DFT results

silicon adatom on gold (111) | transition-state theory on PBEsol with r2SCAN+rVV10's prefactor (remark: the same calculation in r2SCAN+rVV10 missed its lab check on barriers) | surface-diffusion hop rate per path, lowest-barrier direction, 25 °C 3e+09 s⁻¹ | surface-diffusion hop rate per path, lowest-barrier direction, 100 °C 1.3e+10 s⁻¹ | surface-diffusion hop rate per path, lowest-barrier direction, 250 °C 7.4e+10 s⁻¹ | surface-diffusion hop rate per path, lowest-barrier direction, 400 °C 1.9e+11 s⁻¹